{"compound": "cubic Ca3SnO(110)/monoclinic As2Se3(010) stack", "method": "r²SCAN+rVV10 with HSE06 band edges", "valence band discontinuity ΔEv (positive if higher in Ca3SnO) [eV]": 1.66, "conduction band discontinuity ΔEc (positive if higher in Ca3SnO) [eV]": -0.07}